When C40 TaSi2 [P6422] is calculated with SCAN+rVV10, the near-Fermi-level density of states (DOS, window half-width ≈ 0.2 eV) is 0.337 states/eV per atom. We ran DFT-r2SCAN on trigonal Zr₂PdPt₃Al₂ [P3m1] and found that its near-Fermi-level density of states (DOS, window half-width ≈ 0.2 eV) is 0.541 states/eV per atom. We ran DFT-r2SCAN on tetragonal W₄Rh [I4/mmm] and found that its near-Fermi-level density of states (DOS, window half-width ≈ 0.2 eV) is 1.260 states/eV per atom, its directionally averaged bare plasma frequency is 5.031 eV, its intraband plasma energy for polarisation parallel to the basal plane is 5.231 eV, its ħω_p,c is 4.606 eV, its mean ρ0 × λ over crystal directions is 7.700 10⁻¹⁶ Ω m² and its (ρλ)_ab is 6.834 10⁻¹⁶ Ω m². When orthorhombic Mg₂Pd₂Al [Immm] (under uniaxial strain of +0.5% in the [001] direction) is calculated with DFT-PBEsol, the near-Fermi-level density of states (DOS, window half-width ≈ 0.2 eV) is 0.376 states/eV per atom, the strain energy is 0.087 meV per atom and the longitudinal stress in uniaxial tension (+) or compression (−) is 0.412 GPa. When tetragonal Rh₂NiCu₄ [I4/mmm] (same cell size and shape as Rh₂NiZn₄) is calculated with HISS, the near-Fermi-level density of states (DOS, window half-width ≈ 0.2 eV) is 0.264 states/eV per atom, the DOS spin polarization near EF is -25.85 % and the largest local magnetic moment (spin contribution) is 0.946 μB. We ran BLYP on orthorhombic Sr₃In₂SnGe [Imm2] (same cell size and shape as Sr₃Al₂SnGe) and found that its near-Fermi-level density of states (DOS, window half-width ≈ 0.2 eV) is 0.289 states/eV per atom. We ran r2SCAN+rVV10 on NbMo2 [Fd-3m] and found that its near-Fermi-level density of states (DOS, window half-width ≈ 0.2 eV) is 1.128 states/eV per atom. When Ag5Al [P4/mmm] (at 3 GPa) is calculated with DFT-PBEsol, the near-Fermi-level density of states (DOS, window half-width ≈ 0.2 eV) is 0.282 states/eV per atom.